Simulation summary

formula, symmetry, system, functional, result, lab value
InTe, Pnnm, -, r2SCAN+rVV10, D_calc 6.38 g/cc; E_coh 2.97 eV/atom, InTe (I4/mcm): density = 6.29 g/cm³ (298 K)
Mo₂N, "Fd-3m, No. 227", (110) facet, DFT-r2SCAN, electron work function 4.37 eV, Mo2N (phase not stated): work function = 5.33 eV
GeRa₂, "Fm-3m, No. 225", (111) facet, DFT-r2SCAN, electron work function 1.85 eV, -
N₄SbScZn₂, "Pm, No. 6", -, r2SCAN+rVV10, ΔE_f -0.46 eV/atom, -
Au₂IrO₃, "Pm, No. 6", -, DFT-r2SCAN, cell volume per atom 14.4 Å^3/atom, -
Ni2ZrO5, P21/c, -, r2SCAN+U, ΔE_f -1.92 eV/atom, -
Mn3RhN, Amm2, -, DFT-r2SCAN, calculated band gap 0.00 eV, -
Ir₂RuU, "P4/mmm, No. 123", -, DFT-r2SCAN, cell volume per atom 16.0 Å^3/atom, -
Cd₃Na₂S₄Se₂, "C2, No. 5", -, r2SCAN+rVV10, cell volume per atom 24.1 Å^3/atom, -
FeInMg₃N₄, "P6₃mc, No. 186", -, DFT-r2SCAN, cell volume per atom 12.9 Å^3/atom, -
Cu₃NiO₅, "P-1, No. 2", -, DFT-HSE06, calculated direct gap E_g^dir 0.61 eV; D_calc 5.77 g/cc, -
Fe₅GdTi₄, "P4/mmm, No. 123", transition: Curie, r2SCAN disordered spins, mean-field Curie temperature from disordered local moments 678 K, -